{"formula": "Ni₁₂Pt₂Si₇", "sg": "#174", "case": "neutral Pt-site vacancy (site 2 of 2), relative to the pure elements, supercell of 42 atoms", "xc": "PBEsol", "formation energy [eV]": 1.27}
{"formula": "Mg₂O₄Zr", "sg": "#12", "xc": "HSE06", "minimum atomic pair distance r_min [angstrom]": 1.959}
{"formula": "beta-Cr2N", "sg": "P-31m", "case": "Ti substituting for Cr, 1 in 18", "xc": "r²SCAN", "D(E) averaged from about 0.4 eV below to about 0.4 eV above EF [states/eV per atom]": 0.998}
{"formula": "SnSSe", "sg": "F-43m", "case": "Br substituting for S, 1 in 16", "xc": "vdW-DF-cx", "remark": "doubtful: it includes the strain energy of another functional's geometry", "substitution energy [eV]": -0.70}